First-principles data

| crystal | space group | case | theory | remark | result |
|---|---|---|---|---|---|
| K3ScP2 | Ibam | at 300 K | r2SCAN+rVV10 | - | lattice contribution to the thermal conductivity parallel to a 1.1 W m-1 K-1; lattice thermal conductivity along [010] 1.3 W m-1 K-1; c-axis lattice thermal conductivity 1.9 W m-1 K-1 |
| Sr4Ta2O9 | P63/m | - | DFT (r2SCAN) | - | high-frequency dielectric constant 3.43; ionic permittivity 15.0; optical refractive index 1.85; birefringence magnitude 0.097; R (below Eg) 0.089; optical polarizability 25.2 Å³ per formula unit |
| orthorhombic BaZn2As2 | - | - | DFT (r2SCAN) | - | barium phonon band centre 83 cm-1; zinc phonon band centre 134 cm-1; arsenic phonon band centre 153 cm-1 |
| Nb4NiSi | P4/mcc | - | DFT (r2SCAN) | - | electrical resistivity at 300 K 93.0 uOhm cm |
| AgCuZrTe3 | C2/m | holes | r2SCAN+SOC | The undoped crystal's own electrons and holes change the coefficient by 10 μV/K or more up to 10¹⁸ per cm³ at 300 K, up to 10¹⁹ at 600 K and up to 10²⁰ at 900 K, and the second set's often at heavier doping and lower temperature too. Those values hang on the gap, and on giving electrons and holes the same relaxation time. r2SCAN usually makes a gap too narrow. HSE06 gives these bands a gap of 0.54 eV | thermopower at 900 K for a doping level of 1e+18 cm⁻³ 29 μV K⁻¹; thermopower at 900 K for a doping level of 1e+19 cm⁻³ 70 μV K⁻¹; thermopower at 900 K for a doping level of 1e+20 cm⁻³ 189 μV K⁻¹; thermopower at 900 K for a doping level of 1e+21 cm⁻³ 96 μV K⁻¹ |
| Te2Se | R3m | - | r2SCAN+rVV10 | - | mean atomic volume 30.9 Å3/atom |
| SrAuScS3 | P21/m | at 300 K | DFT (r2SCAN) | - | median group velocity of heat-carrying phonons along the direction of highest thermal conductivity 1.6 km/s; median lifetime of heat-carrying phonons along the direction of highest thermal conductivity 5.7 ps |
| Ca2Fe2O5 | Pnma | at 600 K | r2SCAN+U | - | cubic anharmonicity of the forces at classical thermal amplitudes as a percentage of the harmonic term 25; percent 4-phonon contribution to τ⁻¹ of heat-carrying phonons 13; percentage contribution of tunneling to thermal conductivity 43 |